Task: estimate the ωB97M-V//ωB97X-D3(BJ) result for the gas-phase dissociation SbCl2(NHMe) → SbCl2 + NHMe (remark: not checked against measurements).
Answer: bond dissociation energy D_0 2.61 eV

Task: estimate the HSE06 on r²SCAN geometries result for an O atom (bonded to 2 Ga and 1 Zn; to 3 Ga without the defect; 1.59 Å from the defect) at an O vacancy holding one H (charge +1; as H on metal; the missing O was bonded to 2 Ga and 1 Zn; nearest metals Ga at 1.7 Å, Zn at 1.9 Å, Ga at 2.1 Å, Ga at 2.9 Å and In at 3.5 Å) in amorphous 1:3:2 indium-gallium-zinc oxide (remark: such values missed their lab check; a learned potential made the glass).
Answer: NQCC C_Q for ¹⁷O 5.24 MHz

Task: estimate the r²SCAN result for titanium-doped ZrO2 in the polar Pca2_1 phase, Ti on 12.5% of cation sites (zero stress, one Zr28Ti4O64 special quasirandom structure (SQS)) (remark: not checked against measurements).
Answer: unit-cell dimension a 5.295 Å, b-axis length 5.030 Å and lattice constant c 5.073 Å

Task: estimate the r²SCAN+rVV10 result for tetragonal (P42/nmc) ZrO2:Ga with Ga at a cation-site fraction of 6.25% and compensating V_O at an O-site fraction of 1.56% (film constrained in plane to the (111) net of the polar phase, biaxially strained by +3%, own lowest-energy orientation, alloy modeled by one Zr30Ga2O63 SQS) (remark: the tetragonal cell is distorted, and is tetragonal only on average).
Answer: V/N_cation 34.44 Å3 and average in-plane normal stress, (σ_1 + σ_2)/2, tension positive 4.4 GPa